DFT results

- SrMnTeO6 in P312: r2SCAN+rVV10 net magnetization 0.3 μB/atom